Simulation summary

PET-OMat-S+D3(BJ) (machine-learned potential) run on ordered In0.25Ga0.25Al0.5P0.5Sb0.25As0.25 (space group Cm), (010) in-plane biaxial strain of -1% finished: atomic volume = 24 Å3/atom
r2SCAN meta-GGA run on Pb3Ge3Si2 (space group R3m) finished: formation enthalpy = 0.2 eV/atom
r2SCAN meta-GGA run on 21H-carborundum, (0001) biaxial strain, ε∥ = +3%, ε⊥ = 0 finished: theoretical band gap = 1.8 eV; vs experimental value: unstrained SiC (4H, P63mc): band gap = 3.27 eV (indirect, exciton gap)
PET-OMat-S (machine-learned potential) run on Pt5Ni4 (space group C2/m) finished: minimum optical phonon frequency ω_min at the Γ point (imaginary modes negative) = 66.66 cm^-1
DFT (PBEsol) run on MoCu3Co2 (space group P-6m2) finished: N(E) within ~0.2 eV of EF = 0.951 states/eV per atom, near-EF spin polarization = -45.98 %, largest local magnetic moment (spin contribution) = 1.619 μB
EAM (force field) run on Fe3PtNi2 (space group Cmmm) finished: atomic volume = 12 Å3/atom
HSE12s run on Ca3Ta2O3Se4 (space group P63), using the Ca3Ta2O3S4 cell parameters (remark: doubtful: the average over energy may be far from the value at the Fermi level itself, and can even change the other way) finished: N(E) within ~0.4 eV of EF = 0.218 states/eV per atom
rev-vdW-DF2 run on CdI2-type silicon(IV) sulfide (space group P-3m1), pressure: 4 GPa finished: average electron effective mass = 0.33 mₑ